cubic KNaLiRhH6 (space group #216) by DFT (PBEsol) => polycrystalline transverse sound velocity 2.971 km s⁻¹, Debye temperature ΘD from the average sound velocity 447.4 K
Mn3FeZn2Al2 (space group Fmmm) by PET-OMat-S (machine-learned potential) => polycrystalline transverse sound velocity 3.270 km s⁻¹, Debye temperature ΘD from the average sound velocity 458.1 K
La3YSi4 (space group Amm2) by MACE-MPA-0 (machine-learned potential) => polycrystalline transverse sound velocity 2.903 km s⁻¹, Debye temperature ΘD from the average sound velocity 328.3 K
monoclinic PbGe3Si14C2 (space group #6) by PET-MAD-S 1.6 (machine-learned potential) => polycrystalline transverse sound velocity 3.756 km s⁻¹, Debye temperature ΘD from the average sound velocity 461.5 K
Rb2Ag2HfTe4 (space group C222) by DFT (PBEsol) => polycrystalline transverse sound velocity 1.366 km s⁻¹, Debye temperature ΘD from the average sound velocity 140.7 K
tetragonal CsKRb2Ca4As4 (space group #107) by PET-OMAD-S (machine-learned potential) => polycrystalline transverse sound velocity 1.794 km s⁻¹, Debye temperature ΘD from the average sound velocity 183.8 K
Sr4Pd3AuZn4 (space group Pm) by r2SCAN meta-GGA => polycrystalline transverse sound velocity 1.807 km s⁻¹, Debye temperature ΘD from the average sound velocity 213.3 K
monoclinic Ta3MoIr8Co4 (space group #8) by MACE-MPA-0 (machine-learned potential) => polycrystalline transverse sound velocity 2.868 km s⁻¹, Debye temperature ΘD from the average sound velocity 394.8 K